Computed values

crystal	case	theory	remark	result
amorphous HfO2 film surface with an areal OH density of 6.7/nm²	tetrakis(dimethylamido)hafnium adsorbed on a full inhibitor layer of acetic acid (bound by AcOH + OH* → C2H3O2* + H2O; 6.7 per nm²), less one molecule per cell,, surface cell area 1.19 nm²	r2SCAN+rVV10	not checked against measurements; one patch of a glass that a learned potential made	molecular adsorption energy (negative if bound) -1.18 eV
clean W(110)	reaction [C4H9S]* + TaCl5 → Cl* + [C4H9S]TaCl4 at a full inhibitor layer of butanethiol (bound by BuSH → C4H9S* + ½ H2; 6.1 per nm²), less one molecule per cell,, 10 Pa gas pressure, 1.48 nm² cell	transition-state theory on rev-vdW-DF2//r2SCAN+rVV10	not checked against measurements; from a constrained structure, not a true saddle; other bonds change too; the reference layer relaxed to a lower form; the top may be a constrained point on the way into the layer; with estimated vibrations	log10 of the reaction probability per collision (400 °C) -8.3
TiN(111), with a full layer of O in the places of the next N, and H on one O in three	reaction O-H* + Hf(OtBu)4 → O-Hf(OtBu)3* + tBuOH (Hf(OtBu)4 = tetrakis(tert-butoxo)hafnium), 1.62 nm² cell, gas at 10 Pa	transition-state theory on r2SCAN+rVV10	this method missed its lab check on sticking probabilities; a lower, reacted state exists; no saddle was found	log10 of the reaction probability per collision (250 °C) 0.0
bare Cu(111)	(cyclopentadienyl)tris(dimethylamido)hafnium adsorbed on a full inhibitor layer of isopropanol (bound by iPrOH → C3H7O* + ½ H2; 3.4 per nm²), 1.48 nm² cell	r2SCAN+rVV10	not checked against measurements	molecular adsorption energy (negative if bound) -0.66 eV